| Crystal | Case | Functional | Remark | Shortest O-Ru distance [Å] | Mean Bader charge of the O solute atoms [e] | Mean Voronoi volume of the O solute atoms [Å³] |
|---|---|---|---|---|---|---|
| O at the asymmetric 77° grain boundary (9 -5 -4 -3)/(-3 8 -5 -7) in hcp Ru | lowest arrangement found, 8.69 solute atoms per nm² | r²SCAN | the solute changed the boundary's structure; a lower structure may exist | 1.94 | -0.89 | 11.7 |